Computed values

Crystal  Symmetry  Theory  Result
cubic IrFe<sub>3</sub>  Fm-3m  DFT (r2SCAN)  average QTAIM atomic volume of Fe 10.6 Å^3; average QTAIM atomic volume of Ir 19.0 Å^3
tetragonal UNa<sub>2</sub>SiO<sub>6</sub>  I4<sub>1</sub>/acd  hybrid DFT (HSE06)  calculated bandgap energy 4.06 eV